Simulation summary

hydroxylated α-Al2O3(0001) surface with 15.3 bridging OH groups per nm², O atom (in a molecule with no bond to the surface; bonded to C; one of 2 alike) of intact adsorbed CoCp(CO)2, coverage 0.73 per nm² | r2SCAN+rVV10 | interatomic distance between bonded O and C atoms 1.15 angstrom | height above the topmost non-hydrogen atom of the adsorbate-free surface 2.8 angstrom
α-cristobalite SiO2 (101) with silanol number α_OH = 4.9 nm⁻² (single silanols), O atom (in a molecule with no bond to the surface; bonded to C; one of 2 alike) of intact adsorbed RuCpEt(CO)2, coverage 0.61 per nm² | r2SCAN+rVV10 | interatomic distance between bonded O and C atoms 1.15 angstrom | height above the topmost non-hydrogen atom of the adsorbate-free surface 2.7 angstrom
bare Ru(0001), O atom (bonded to C and Hf, and to Ru of the surface; one of 3 alike) of intact adsorbed Hf(OiPr)4, coverage 0.63 per nm² | r2SCAN+rVV10 | interatomic distance between bonded O and C atoms 1.43 angstrom | interatomic distance between bonded O and Hf atoms 2.12 angstrom | O–Ru(surf) bond length 2.17 angstrom | height above the topmost non-hydrogen atom of the adsorbate-free surface 2.3 angstrom
bare Cu2O(111), O atom (bonded to C, and to 2 Cu of the surface) of intact adsorbed Mo(CO)6, coverage 0.81 per nm² | r2SCAN+rVV10 (remark: another termination may be more stable; the surface is metastable, as it has a lower form; partly dissociated, with a bond stretched by over 18%; includes a rearrangement of the slab; a bond of the surface opens) | interatomic distance between bonded O and C atoms 1.27 angstrom | shortest O–Cu_surf bond distance 2.02 angstrom | largest O(adsorbate)–Cu(surface) bond distance 2.34 angstrom | height above the topmost non-hydrogen atom of the adsorbate-free surface 0.3 angstrom
C-type (bixbyite) In2O3(111) without adsorbates, O atom (bonded to C, and to In of the surface; accepting an H bond from O) of intact adsorbed hexafluoroacetylacetone (enol), coverage 0.56 per nm² | r2SCAN+rVV10 | interatomic distance between bonded O and C atoms 1.33 angstrom | O–In(surf) bond length 2.23 angstrom | H-bond distance as acceptor, measured to the H on the donor O 1.52 angstrom | height above the topmost non-hydrogen atom of the adsorbate-free surface 1.0 angstrom
OH-terminated m-HfO2(001) (7.6 bridging OH nm⁻²), O atom (bonded to C, and to Hf of the surface) of intact adsorbed HCOOH, coverage 0.95 per nm² | r2SCAN+rVV10 (remark: at best metastable, as a reacted form is lower) | interatomic distance between bonded O and C atoms 1.24 angstrom | O–Hf(surf) bond length 2.32 angstrom | height above the topmost non-hydrogen atom of the adsorbate-free surface 0.9 angstrom
hydroxylated β-Ga2O3(010), with 5.8 terminal OH and 5.8 bridging OH per nm², O atom (in C2F3O2; bonded to C, and to Ga of the surface; one of 2 alike) of the adsorbed product of the step OH* + CF3COOH → O2CCF3* + H2O, coverage 0.73 per nm² | r2SCAN+rVV10 (remark: the product may have lower forms) | interatomic distance between bonded O and C atoms 1.24 angstrom | O–Ga(surf) bond length 2.17 angstrom | height above the topmost non-hydrogen atom of the adsorbate-free surface 0.1 angstrom
bare monoclinic ZrO2(-111), O atom (bonded to C and Si) of intact adsorbed Si(OEt)4, coverage 0.75 per nm² | r2SCAN+rVV10 | interatomic distance between bonded O and C atoms 1.42 angstrom | interatomic distance between bonded O and Si atoms 1.68 angstrom | height above the topmost non-hydrogen atom of the adsorbate-free surface 2.9 angstrom
surface-hydroxylated anatase TiO2(001) (4.7 OH_t/nm²), O atom (in C3H6O; bonded to C, and to Ti of the surface; accepting an H bond from O) of reacted acetone (turned into C3H7O2 (with OH from the slab, on Ti)), coverage 0.78 per nm² | r2SCAN+rVV10 (remark: the real surface's full reconstruction is left out; other products may be lower) | interatomic distance between bonded O and C atoms 1.43 angstrom | O–Ti(surf) bond length 1.82 angstrom | H-bond distance as acceptor, measured to the H on the donor O 1.65 angstrom | height above the topmost non-hydrogen atom of the adsorbate-free surface 0.0 angstrom
pristine p(2×2)-reconstructed Ge(100) with buckled dimers, O atom (bonded to C, and to Ge of the surface) of intact adsorbed acetone, coverage 0.78 per nm² | r2SCAN+rVV10 | interatomic distance between bonded O and C atoms 1.42 angstrom | O–Ge(surf) bond length 1.85 angstrom | height above the topmost non-hydrogen atom of the adsorbate-free surface 1.2 angstrom
clean AlN(10-10), O atom (bonded to C, and to Al of the surface) of intact adsorbed hexafluoroacetylacetone (enol), coverage 1.08 per nm² | r2SCAN+rVV10 (remark: at best metastable, as a reacted form is lower) | interatomic distance between bonded O and C atoms 1.32 angstrom | O–Al(surf) bond length 1.79 angstrom | height above the topmost non-hydrogen atom of the adsorbate-free surface 1.7 angstrom
β-Si3N4(0001) surface with 6.0 NH2 and 6.0 NH groups per nm², O atom (in a molecule with no bond to the surface; bonded to C and Si; one of 3 alike) of intact adsorbed (3-aminopropyl)triethoxysilane, coverage 0.67 per nm² | r2SCAN+rVV10 | interatomic distance between bonded O and C atoms 1.43 angstrom | interatomic distance between bonded O and Si atoms 1.63 angstrom | height above the topmost non-hydrogen atom of the adsorbate-free surface 2.7 angstrom